C2 Si1 Ti1 in R3m, No. 160
functional: TPSS
calculated smallest direct gap: 1.381 eV

InAlN2 in Cm
functional: MS2
calculated smallest direct gap: 1.310 eV
experiment: Al0.5In0.5N (alloy, wurtzite, P63mc): optical gap 2.56 eV (film, sputtered on sapphire, degenerate n-type 10^20-10^21 cm-3, Burstein-Moss shifted)

ordered W₀.₅Mo₀.₅O₃ in P2₁/m, No. 11
functional: r²SCAN+rVV10
calculated smallest direct gap: 2.706 eV

beta-sodium disulfide in P6₃/mmc, No. 194
functional: HSE06
calculated smallest direct gap: 2.368 eV